Calculated properties

* amorphous InGaZnO4, Zn atom (bonded to 4 O; 3.30 Å from the defect) at an O vacancy holding one H (charge -1; as H on metal; the missing O was bonded to 1 In and 2 Zn; nearest metals Zn at 1.9 Å, In at 2.2 Å, Zn at 2.4 Å, Ga at 3.0 Å and Zn at 3.5 Å): HSE06 on r²SCAN geometries (remark: such values missed their lab check; a learned potential made the glass; metals trap two of the electrons, and in HSE06 such forms are almost never as stable as charge +1) electric quadrupole interaction constant C_Q(⁶⁷Zn) -15.6 MHz